Simulation summary

The point defect Nᵢ in 3C-carborundum (polytype: 3C, charge: 0, electron spin: 1/2, symmetry: ~C2v) was studied in PBEsol on HSE06 geometries, where its net spin on all the C atoms equals 0.79 electrons, its net spin on all the N atoms equals 0.07 electrons and its net spin on all the Si atoms equals 0.14 electrons.